DFT results

Compound; Symmetry; System; Theory; Remark; Result
Ga₂Al₂P₃Cl₃; -; (100) film, about 10 Å thick (on the ordered crystal's own axes), with As for the outermost P; DFT (LDA); -; electron affinity χ 4.3 eV
sodium tetrathiotantalate; P4̄3m, No. 215; neutral Ta-site vacancy, 32-atom cell; DFT-HSE06; doubtful: the run may have ended in a false, metastable or unconverged electronic or spin state; "computed largest spacing between adjacent energy levels near the Fermi level 0.996 eV; computed electronic gap between occupied and empty levels 0.996 eV"
Cu2WS2Se2; Fmm2; -; DFT (LDA); doubtful; electron band mass 1.07 m_e
chalcopyrite magnesium silicon nitride; -; (110)-oriented surface, 9.8 Å film; DFT-PBE; -; electron affinity χ 2.7 eV
Cd5S2Se2Te; Imm2; (100) surface, 4.3 Å film; DFT-PBEsol; -; computed E_g 2.0 eV
V₂STe₂; P6̄m2, No. 187; -; MACE-MPA-0 (machine-learned potential); -; V/N 24 Å³ per atom
FeNiB₂; Amm2, No. 38; -; CHGNet 0.3.0 (machine-learned potential); -; V/N 8 Å³ per atom
MnFe₆; C2/m, No. 12; -; DFT-PBEsol; doubtful; smallest interatomic separation 2.411 Å
cesium magnesium chloride; P6₃/mmc, No. 194; (101̄0)-oriented surface, 12.5 Å film; DFT-PBEsol; -; surface energy σ 0.1 J/m^2
PbCdSeTe; R3m, No. 160; -; LAK; -; hole eff. mass (directional harmonic avg.) 0.494 m_e
ruthenium; -; (10-10) film, about 12 Å thick; DFT-PBEsol; -; work function Φ 4.9 eV
Ti2MoSi6; C222; (001) surface, 13.0 Å film; DFT-PBEsol; -; work function Φ 3.7 eV
gold(I) bromide; P4₂/ncm, No. 138; sheet, 2 layers; PBE+D3(BJ); doubtful; hole eff. mass (directional harmonic avg.) 0.413 m_e
indium nitride; -; (112̄0)-oriented surface, 3.5 Å film; PET-OMAD-S (machine-learned potential); -; surface energy σ 1.2 J/m^2
MgGePAs; R3m; -; PET-OMat-S (machine-learned potential); -; "elastic stiffness coefficient c11 56.72 GPa; elastic stiffness coefficient c12 55.59 GPa; elastic stiffness coefficient c13 31.42 GPa; elastic stiffness coefficient c33 104.6 GPa; elastic stiffness coefficient c44 20.96 GPa"
titanium dioxide; P6₂22, No. 180; (112̄0)-oriented surface, 6.7 Å film; DFT-PBEsol; -; "mean distance to the closest neighbouring atom 1.810 Å; film thickness measured between the outermost atomic centers 4.420 Å; smallest interatomic separation 1.801 Å"